First-principles data

At the TM level, cubic Zn2PtHf (space group F-43m, No. 216) shows an energy of formation of -0.56 eV per atom.

According to r2SCAN meta-GGA, Sn3As2Se5S (space group P1) has an energy of formation of -0.24 eV per atom.

According to rMS-RPBEl, cubic GaAlLu6N2 (space group Fm-3m, No. 225) (remark: doubtful: the cell isn't fully relaxed) has an energy of formation of -0.89 eV per atom.

At the SevenNet-l3i5 (machine-learned potential) level, La3Zn2Al (space group P4/mmm) shows an energy of formation of -0.34 eV per atom.

According to r2SCAN meta-GGA, hexagonal yttrium indium oxide (space group P6_3cm, No. 185) has an energy of formation of -2.86 eV per atom.

At the rMS-RPBEl level, trigonal Sn2Co2Ge (space group P-3m1, No. 164) shows an energy of formation of -0.03 eV per atom.

According to r2SCAN meta-GGA, hexagonal BeKSb (space group P6_3/mmc, No. 194) has an energy of formation of -0.36 eV per atom.

According to SevenNet-0 (machine-learned potential), monoclinic Ta3LiO8 (space group Cm, No. 8) has an energy of formation of -2.78 eV per atom.

At the PET-OMAD-S (machine-learned potential) level, tetragonal PbCdAs2 (space group P-4m2, No. 115) shows an energy of formation of 0.09 eV per atom.

At the BEEF-vdW level, Ru4GeSi3 (space group R3) shows an energy of formation of -0.51 eV per atom.

At the r²SCAN+SOC level, hexagonal GaHf2C (space group P6_3/mmc, No. 194) shows an energy of formation of -0.87 eV per atom.

At the r²SCAN-L level, cubic Cu4PdAs (space group F-43m, No. 216) shows an energy of formation of 0.10 eV per atom.

According to r2SCAN meta-GGA, W4MoAl (space group P4/mmm) has an energy of formation of 0.10 eV per atom.

At the SCAN level, hexagonal V2ZrHf3N6 (space group P-6m2, No. 187) (remark: doubtful: it includes the strain energy of another functional's geometry) shows an energy of formation of -1.50 eV per atom.

At the HSE06 hybrid DFT level, tetragonal PtTiZr2 (space group P4/mmm, No. 123) (remark: doubtful: it includes the strain energy of another functional's geometry) shows an energy of formation of -0.55 eV per atom.

According to HSE06 hybrid DFT, orthorhombic Co3MnBa2Sb4 (space group C222, No. 21) (remark: doubtful: it includes the strain energy of another functional's geometry) has an energy of formation of -0.44 eV per atom.

At the r²SCAN+SOC level, monoclinic Pd5Ge (space group C2/m, No. 12) shows an energy of formation of -0.28 eV per atom.

At the PET-MAD-S 1.6 (machine-learned potential) level, tetragonal GaCu2Rh (space group P4/mmm, No. 123) shows an energy of formation of -0.34 eV per atom.

According to r²SCAN+SOC, triclinic In2ZnS2Se2 (space group P1, No. 1) has an energy of formation of -0.79 eV per atom.

According to optPBE-vdW, YLu2F3Br6 (space group C2/m) has an energy of formation of -2.88 eV per atom.

At the DFT-LDA level, tetragonal In2K3Br5 (space group I4/mmm, No. 139) shows an energy of formation of -1.51 eV per atom.

According to vdW-DF3-opt1, trigonal Hg2Zn2SSe3 (space group P3m1, No. 156) has an energy of formation of -0.40 eV per atom.

At the r²SCAN+D3(BJ) level, monoclinic LuYLaF3Br6 (space group Cm, No. 8) shows an energy of formation of -3.03 eV per atom.

At the rev-vdW-DF2 level, Pd6In3Ti2Ga (space group Cmmm) (remark: doubtful: it includes the strain energy of another functional's geometry) shows an energy of formation of -0.56 eV per atom.